Calculated properties

θ-Al2O3 in C2/m, Mg on Al's site next to Mg on Al's site, in its lowest form at each charge by r2SCAN (remark: not checked against measurements) → relaxation volume ΔV_rel of the +1 charge state, Fermi energy at the valence band edge 11.2 Å^3, Ω_rel for q = +1 with EF at the conduction-band minimum 18.4 Å^3